Simulation summary

1. La_Si at the abrupt SiO2/Si(110) interface, areal density 1.59 × 10¹⁴ cm⁻²: hybrid DFT (HSE06) (remark: includes band bending; an idealized interface; this method failed its lab check) dopant-induced potential step at the SiO2/Si interface (positive when SiO2 bands rise relative to Si) -0.70 eV
2. interface between AlRu and a-HfO2: DFT (r2SCAN) (remark: a learned potential made the glass) work function Φ of the detached electrode 4.184 eV, work of adhesion Wad for rigid separation 2.473 J m-2
3. interface between largely disordered Ir3Tl and a-HfSiO4: r2SCAN with HSE06 band edges (remark: a learned potential made the glass; doubtful) φBp 3.905 eV
4. SiO2(001) (I-42d) on tetragonal Ga2AsP(001) [zincblende (100)]: r2SCAN+rVV10 with HSE06 band edges valence-band edge of SiO2 above that of Ga2AsP -4.63 eV, conduction-band edge of SiO2 above that of Ga2AsP 1.43 eV
5. tetragonal BaO2(001)/cubic CdSe(100) stack: r2SCAN+rVV10 work of separation 0.45 J m-2, minimum atom–atom distance between film and substrate 2.40 Å, interfacial dipole energy -0.96 eV
6. HfPt3/AlAs(001) interface: r2SCAN with HSE06 band edges (remark: this method failed its lab check) φBn 0.90 eV, φBp 1.09 eV
7. tetragonal AlInAs2(100) [zincblende (110)] on tetragonal CuInSe2(110): r2SCAN+rVV10 with dielectric-dependent hybrid r2SCAN band edges (remark: not checked against measurements) valence-band edge of AlInAs2 above that of CuInSe2 0.08 eV, conduction-band edge of AlInAs2 above that of CuInSe2 0.90 eV
8. interfacial H interstitial, TiSi(101) on Si(001), areal density 1.69 × 10¹⁴ cm⁻²: hybrid DFT (HSE06) (remark: an idealized interface; the same calculation in r2SCAN failed its lab check) Schottky barrier height for electrons, φBn 0.55 eV, Schottky barrier height to p-type material, φBp 0.61 eV
9. ScPd2Ga/3C-SiC(001) interface: r2SCAN with HSE06 band edges (remark: this method failed its lab check) φBn 0.70 eV, φBp 1.52 eV
10. interface between Al3Pd and a-Al2O3: DFT (r2SCAN) (remark: a learned potential made the glass) work function Φ of the detached electrode 4.164 eV, work of adhesion Wad for rigid separation 1.508 J m-2
11. P63/mcm Zr5Si3(10-10) on Fm-3m Co2MnSi(110): r2SCAN+rVV10 work of separation 3.83 J m-2, minimum atom–atom distance between film and substrate 2.35 Å, work function difference (Zr5Si3 minus Co2MnSi) -0.35 eV
12. Mg0.5Hg0.5S/Sn0.0625Ge0.9375 heterostructure grown on Al0.625Ga0.375As(110): HSE06 + spin-orbit coupling (remark: this method failed a lab check: barrier for electrons) conduction-band edge of Sn0.0625Ge0.9375 above that of Mg0.5Hg0.5S 0.396 eV